DFT results

compound & symmetry & case & functional & remark & Seebeck coefficient at 300 K (doping 1e+18 per cm³) [μV/K] & Seebeck coefficient at 300 K (doping 1e+19 per cm³) [μV/K] & Seebeck coefficient at 300 K (doping 1e+20 per cm³) [μV/K] \\
\hline
TbH3 & P-3c1 & holes & r2SCAN + SOC & The undoped crystal's own electrons and holes change the coefficient by 10 μV/K or more up to 10¹⁹ per cm³ at 300 K, up to 10¹⁹ at 600 K and up to 10²⁰ at 900 K, and the second set's often at heavier doping and lower temperature too. Those values hang on the gap, and on giving electrons and holes the same relaxation time. r2SCAN can close a real gap. In the DFT code and without spin-orbit coupling, HSE06 gives these bands a gap of 0.27 eV & 33 & 118 & 48 \\